First-principles data

We ran r²SCAN with semicore states on an O atom (bonded to 2 In, 1 Ga and 1 Zn at 1.93 to 2.28 Å) in amorphous InGaZnO4 generated with a cooling rate of 270 K/ps (pristine structure from quench run 8) (remark: such values missed their lab check; a learned potential made the glass) and found that its oxygen-17 quadrupolar coupling C_Q is 5.11 MHz.